First-principles data

- cubic SnTiO3 (Pm-3m): PBEsol (remark: doubtful) CBM effective mass 0.63 m0
- Sr2TiRuO6 (I4/m), +0.8% biaxial strain in the (001) plane: PBE total magnetic moment per atom 0.2 μB per atom